Computed values

DFT (r2SCAN) predicts that In diffusion along the Σ3 (111)[1-10] symmetric tilt grain boundary in fcc Cu (remark: this method missed its lab check) has a migration barrier of the pair of substitutional In and a vacancy on Cu sites (along [1-10]) of 0.81 eV and a migration barrier of the pair of substitutional In and a vacancy on Cu sites (along [11-2]) of 0.81 eV.